First-principles data

GGA-PBE predicts that InAl3Sb2As2 (space group Amm2, no. 38) has a V/N of 28.1 Å³/atom.

LDA gives Pb3SnO4 (space group I4mm) (remark: doubtful: it includes the strain energy of another functional's geometry) an energy relative to the ordered P4mm structure of -13.14 meV/atom.

PET-OMAD-S (machine-learned potential) gives BaReO3 (space group P6_3mc, no. 186) (+2% biaxial (0001) strain at constant perpendicular cell length) a strain energy of 4.729 meV/atom and an average in-plane stress (σ_xx + σ_yy)/2 (tensile > 0) of 2.292 GPa.

GGA-PBEsol gives zinc sulfide (space group P6_3mc, no. 186) (+2% biaxial (0001) strain at constant perpendicular cell length) a mean nearest-neighbour distance of 2.341 angstrom, a shortest S–neighbor distance in the first coordination shell of 2.339 angstrom and a maximum first-shell bond length around sulfur of 2.357 angstrom.

AM05 gives MgZnPI (space group P3m1, no. 156) (+1.6% biaxial (0001) strain at constant perpendicular cell length) a strain energy of 4.848 meV/atom and an average in-plane stress (σ_xx + σ_yy)/2 (tensile > 0) of 1.560 GPa.

RPBE predicts that TiPbCSn (space group P3m1, no. 156) (at 4 gigapascals) has a density of electronic states g(E) within roughly 0.2 eV on either side of the Fermi level of 0.687 states/eV per atom, a spin polarization near E_F of -10.59 % and a max. atomic spin moment m_s of 0.606 μ_B.

GGA-PBEsol predicts that α-calcium fluoride (-1% biaxial strain parallel to (001)) has a density of 3.292 g cm⁻³, a mean nearest-neighbour distance of 2.339 angstrom, a shortest F–neighbor distance in the first coordination shell of 2.339 angstrom, a maximum first-shell bond length around fluorine of 2.339 angstrom and an ε_⊥ (normal to the (001) plane) of 0.598 %. As measured, unstrained CaF2 (Fm-3m) has a density of 3.18 g/cm³ (natural).

GW (G₀W₀@PBE) predicts that arsenic pentafluoride (space group I4/m, no. 87) (+0.5% biaxial strain parallel to (001)) has a calculated band-gap energy of 7.75 eV.

GGA-PBE predicts that YNbPdZn (space group Pm, no. 6) has a formation energy per atom of -0.19 eV atom⁻¹.

PET-OMAD-S (machine-learned potential) gives Nb2AsP (space group Imm2) (+2% biaxial strain in the (001) plane, other dimensions held) a frequency of the lowest Γ-point optical mode (negative values denote imaginary frequencies) of 143.6 cm-1.

PET-OMat-S (machine-learned potential) predicts that PtAgCu3 (space group Cm, no. 8) has a formation energy per atom of -0.02 eV atom⁻¹.

EAM (force field) gives FeCoPtNi (space group Pm, no. 6) a polycrystalline shear modulus in the Voigt-Reuss-Hill approximation of 50.13 GPa, a Hill Young's modulus E_H of 137.5 GPa, a polycrystalline Poisson's ratio ν (Hill average) of 0.371, a polycrystalline longitudinal sound velocity of 4.340 km/s, a transverse elastic wave velocity in the polycrystal of 1.963 km/s and a Debye temperature from elastic constants of 289.8 K.